First-principles data

Ca2IrNi4Sb3 (C222), Ge substituting for Sb (4-fold site), 1 in 9 by GAM (remark: doubtful: it relaxed to a cell whose proportions differ from the given one's by over 8%) => substitution energy E_sub 0.13 eV
monoclinic VPt4Pd2 (C2/m), neutral vanadium-on-Pt antisite defect (next to 3 Pd, 8 Pt and 1 V), 28-atom cell, from the pure elements by r2SCAN => formation enthalpy -1.15 eV
rhombohedral Ba2LaTaO6 (R-3), Eu-for-La substitution (EuLa), 1 in 4 by DD-PBE0 (remark: doubtful) => calculated largest eigenvalue gap in the neighborhood of the Fermi level 3.990 eV, calculated gap between the highest occupied and lowest unoccupied levels 3.990 eV
orthorhombic Sc3InGaN5(010) surface (Imm2), 6.8 Å film by HSE06 => calculated VBM–CBM gap 1.98 eV